{"formula": "baddeleyite-type hafnium dioxide", "case": "manganese-for-hafnium substitution (MnHf), total spin moment of 5 μB in the +2 charge state and 4 μB in the +1 charge state", "xc": "hybrid DFT (HSE06)", "remark": "the spin is unsure; from an extrapolated curve; such values missed their lab check", "relaxation energy in charge state +2, from the equilibrium geometry of charge state +1 [eV]": 0.89, "Huang–Rhys factor S for relaxation in charge state +2 from the geometry of charge state +1": 28}